Computed values

Crystal; Symmetry; Functional; Remark; Result
green phase BaTm2CuO5; -; r²SCAN; -; electron effective mass 13.00 m_e
AlUTiO6; P-31c; r2SCAN+U; -; "electron density of states mass 4.9 m_e; effective density of conduction states at 300 K 2.8e+20 per cm³; distance to the next conduction band of its spin 0.14 eV; hole mass 24 m_e; hole density of states mass 12 m_e; effective density of valence states at 300 K 1.1e+21 per cm³"
rhombohedral Np1 O12 Y6; R-3, no. 148; r²SCAN; -; "distance to the next valence band of its spin 0.44 eV; distance to the valence top of the other spin 0.45 eV"
Ge2O3; R-3; r2SCAN+rVV10; -; bulk modulus 53 GPa
monoclinic F4 K1 O1 V1; P21/c, no. 14; r²SCAN; -; "electrons per atom (filled shells, F 2p) 5.6; band centre from the valence band top (filled shells, F 2p) -1.81 eV"
monoclinic Ac1 Li1 N3 Nb1; C2/c, no. 15; r²SCAN; -; distance to the next valence band 0.42 eV
BiFeSc2O6; R3; r2SCAN+U; -; elastic constant (C15) 12.7 GPa
CrNi5; P-62m; r²SCAN; -; mean Bader basin volume (Cr) 9.8 Å³
trigonal Al1 Cr1 O6 W1; P-31c, no. 163; r2SCAN+U; -; computed band gap 2.38 eV
monoclinic Ge5 Pt2; C2/c, no. 15; r²SCAN; metallic, and in good metals electrons carry most of the heat; "bulk over shear modulus 2.26; longitudinal sound speed 4.42 km/s; transverse sound speed 2.33 km/s; mean sound speed 2.60 km/s; Debye temperature 297 K; minimum lattice thermal conductivity 0.74 W/(m K)"
tetragonal Co1 Pt2; I4/mmm, no. 139; r²SCAN; -; computed band gap 0.00 eV
monoclinic Ag1 As2 In1 O7; C2/c, no. 15; r²SCAN; -; electron effective mass 0.35 m_e
Pd3Cd2In; Cmmm; r²SCAN; -; "plasma frequency 7.22 eV; rms Fermi velocity 10.0 ×10⁵ m/s; resistivity times mean free path 9.73 ×10⁻¹⁶ Ω m²; lowest plasma frequency 7.11 eV; highest plasma frequency 7.30 eV; resistivity times mean free path along best axis 9.27 ×10⁻¹⁶ Ω m²"
cubic Co1 Cu1 Mn4 S8; F-43m, no. 216; r²SCAN; -; "plasma frequency 2.04 eV; rms Fermi velocity 3.08 ×10⁵ m/s; resistivity times mean free path 41.1 ×10⁻¹⁶ Ω m²; spin polarisation of current 100 %"
ZrMnPt2; I4/mmm; r²SCAN; -; magnetic moment 0.00 μB/atom
Zr6CN3; R3; r²SCAN; -; "absorption of a small sphere in water (400 to 700 nm) 16 μm²/μm³; absorption of a small sphere in water (700 to 1350 nm) 7.7 μm²/μm³"